{"compound": "monoclinic HZO", "space_group": "Pc, no. 7", "system": "carbon atom occupying an oxygen lattice site neighboring interstitial hydrogen, polar orthorhombic phase, Hf and Zr in alternate (001) planes, charge 0, spin 1/2, on the O site with 2 Hf and 1 Zr at a mean 2.11 Å, about C1 symmetry, nucleus: Hf with 6 O at 2.05 to 2.23 Å, 1 C at 2.29 Å and 1 H at 2.48 Å, 2.29 Å from the atom with the most spin", "method": "DD-PBE0 on HSE06 geometries", "remark": "this charge is never the stable one; the isotropic part lacks core polarization", "isotropic ¹⁷⁷Hf hyperfine coupling a [MHz]": 103, "axial ¹⁷⁷Hf hyperfine coupling b (A∥ = a + 2b) [MHz]": 13.5}
{"compound": "monoclinic hafnium oxide", "system": "aluminum atom occupying a hafnium lattice site, charge 0, spin 1/2, about C1 symmetry, nucleus: Hf with 7 O at 2.04 to 2.29 Å, 2.29 Å from the atom with the most spin", "method": "HSE", "remark": "a lower, rearranged state exists; the isotropic part lacks core polarization", "isotropic ¹⁷⁷Hf hyperfine coupling a [MHz]": -14.1, "axial ¹⁷⁷Hf hyperfine coupling b (A∥ = a + 2b) [MHz]": -0.72}